Task: estimate the a mean-field microkinetic model on rev-vdW-DF2 (worse than guessing on published processes) result for thermal NiSi ALD on the Ni/Si-terminated (111) face of NiSi with (η⁵-C5H5)Ni(NO) in the first half-cycle and SiH3CH3 in the second (doses: 10 Pa for 2 s then 100 Pa for 10 s, with 5 s purges) (remark: this model missed its lab check; the model has no sink for the precursor's carbon, so any that stays limits growth; saturation is unsure, as dense layers rebuild the surface; no growth of NiSi, with solid Si3N4 favoured; that may be false, as this functional puts deposition too far uphill).
Answer: net Ni deposition per ALD cycle at 100 °C 0.00 atoms/nm² and net Si deposition per ALD cycle at 100 °C 0.00 atoms/nm²

Task: estimate the r2SCAN meta-GGA result for O trapped at a vacancy of Ru in RuAl [Pm-3m] (O next to 2 Al and 3 Ru).
Answer: O vibrational energy ħω (lowest of three modes, frozen host lattice) 43 meV, intermediate ħω of the three localized O modes in a rigid host lattice 48 meV and highest vibrational mode energy ħω of O (host atoms fixed) 88 meV

Task: estimate the r2SCAN ΔSCF on r2SCAN+rVV10 geometries result for an N atom (in C8H24N4Zr; bonded to 2 C and Zr; one of 3 alike) of reacted Zr(NMe2)4 (split into C6H18ClN3Zr (with Cl from the slab, with no bond to the surface) and C2H6N (on Si)) on silicon (100) surface in the 2×1 reconstruction with one chlorine atom bonded to each dimer atom (coverage 0.85 per nm²) (remark: not checked against measurements; other products may be lower).
Answer: binding-energy shift of the N 1s photoelectron peak relative to the N site bonded to 2 C and Zr in the gas-phase TDMAZ precursor 0.15 eV, initial-state ΔBE of N 1s (reference: N bonded to 2 C and Zr in Zr(NMe2)4 vapor) 1.28 eV and final-state (screening) part of the N 1s shift (relative to N bonded to 2 C and Zr in gaseous Zr(NMe2)4) -1.13 eV

Task: estimate the HISS result for H_i defect in amorphous Ga-Zn oxide, cation ratio Ga:Zn = 5:1 (mean over sites) (remark: a learned potential made the glass; not checked against measurements; some of its traps are shallow in r2SCAN, and may ionise in a larger cell).
Answer: (+/-) level's depth below the conduction band minimum 0.15 eV and Ec − E(+1/-1), both charge states taken after any downhill hop 0.17 eV

Q: What does r2SCAN + Boltzmann transport with a constant mean free path give for Cu3SbSe4 [I-42m] (r2SCAN structure) (remark: this method missed its lab check)?
A: The normal Hall coefficient at 295 K (low field along a, negative for n-type conduction) is 19.6 ×10⁻¹⁰ m³/C, the weak-field ordinary Hall constant at 295 K for a c-axis field (positive if hole-like) is -1.04 ×10⁻¹⁰ m³/C and the orientationally averaged weak-field ordinary Hall coefficient at 295 K is 12.7 ×10⁻¹⁰ m³/C.

Task: estimate the r2SCAN on HSE06 geometries result for an arsenic substitutional on oxygen (As_O) in zinc monoxide (charge 0, spin 1/2, about Cs symmetry, nucleus: As with 4 Zn at 2.33 to 2.35 Å, part of the defect and with the most spin) (remark: the isotropic part lacks core polarization; in a test radical the isotropic part was over 25% off the all-electron value).
Answer: isotropic part of the ⁷⁵As hyperfine interaction -42.5 MHz and axial component T of the As-75 hyperfine tensor (A∥ = a_iso + 2T) 193 MHz

Task: estimate the r2SCAN+rVV10 result for rock-salt Ga0.75Sc0.25N doped with 8.33 at.% B (cation basis) (stress-free, one quasi-random Ga32Sc12B4N48 cell).
Answer: effective CN of Ga 4.7, mean bond length at Ga sites 2.049 angstrom, effective CN of Sc 5.8, mean bond length at Sc sites 2.214 angstrom, effective CN of B 3.0 and mean bond length at B sites 1.486 angstrom

Q: What does scalar-relativistic Hartree-Fock give for the Ne + V system (two neutral atoms in free space) (lowest electronic state found, relative to the separate atoms) (remark: not checked against measurements)?
A: The two-body interaction energy at 0.4 Å separation is 1006.4 eV, the two-body interaction energy at 0.45 Å separation is 717.6 eV, the two-body interaction energy at 0.5 Å separation is 515.5 eV, the two-body interaction energy at 0.6 Å separation is 281.7 eV, the two-body interaction energy at 0.7 Å separation is 167.0 eV and the two-body interaction energy at 0.8 Å separation is 107.1 eV.

Q: What does harmonic transition-state theory on r2SCAN+rVV10//rev-vdW-DF2 give for the reaction Al(CH3CH(CH2)CH3)2(CH3O)* → Al(CH3CH(CH2)CH3)(CH3O)* + CH3CH(CH2)CH3* on Al-terminated Al3Ta(110) (remark: the same calculation in rev-vdW-DF2 missed its lab check on barriers; the path may not begin at the reactant's pose)?
A: The log10(k_rev/s⁻¹) at 300 °C, per site at unit coverages is 12.2 and the log10 of the reaction probability per gas-surface collision at 300 °C is 0.0.

Q: What does PBE0-D3(BJ)/SMD//B3LYP-D4 give for neutral aqueous hydrolysis of Ga(OH)2(H2O)–PH2 (a cluster mimicking GaP) at the Ga–P bond (2 further explicit waters, in pure water, hydrolysis) (remark: this method missed its lab check; the change with temperature is unreliable; the metal has fewer neighbors than in many solids, so may react far more easily than its film; the metal may hold too few waters; ωB97M-V's barriers on metals are below measured ones)?
A: The log10 of the reaction rate per bond in 1/s from the Eyring equation for pure water at 80 °C is 4.2 and the log10 of the reaction rate per bond in 1/s from the Eyring equation for pure water at 160 °C is 4.3.

Task: estimate the HSE06-D3//r2SCAN+rVV10 result for InMe3 adsorbed on chlorinated monoclinic HfO2(-111), with 2.3 terminal Cl and 6.9 bridging Cl per nm² (coverage 0.76 per nm², reacted: split into InCH3 (unbound) and C2H6 (unbound), 2 In-C bonds opened and 1 C-C bond formed) (remark: not checked against measurements; other products may be lower).
Answer: reaction energy for chemisorption from the gas, with reaction at the surface (negative = exothermic) -0.91 eV

Task: estimate the transition-state theory on rev-vdW-DF2//r2SCAN+rVV10 (no better than guessing on published processes) result for the initial uptake of HfCl4 with no inhibitor on clean Co(0001) vs. amorphous SiO2 with 4.1 OH/nm² (precursor at 10 Pa) (remark: this method missed its lab check on sticking probabilities; first steps on ideal surfaces, not a film's selectivity; one patch of a glass that a learned potential made; the limits are for a further step that takes 1 s or no time; the slab has a lower form; this approach missed its lab check on selectivity; uptake on Co(0001) may be too high).
Answer: lower limit of the common logarithm of the Co(0001)-to-SiO2 uptake-rate ratio at 350 °C -1.3 and upper bound for the uptake rate on Co(0001) relative to that on SiO2, as log10, at 350 °C 1.0